* IrAs3 (iridium triarsenide) in Im-3, #204, for T = 600 K: r²SCAN frequency below which heat is carried (50%) 55 cm-1, frequency below which heat is carried (90%) 120 cm-1
* Y2CoB10 in Pbam: r²SCAN colour CIELAB (b*) 0.00
* Sc2MgMn in P4/mmm: r²SCAN universal anisotropy index 1.6
* monoclinic zirconium dioxide in P2_1/c, #14, substitutional N impurity at the O site complexed with a substitutional Ca impurity at the Zr site: r²SCAN lowest energy found relative to the nearest pair (charge -3, 4.63 Å apart) -0.33 eV, lowest energy found relative to the nearest pair (charge -3, 4.94 Å apart) -0.39 eV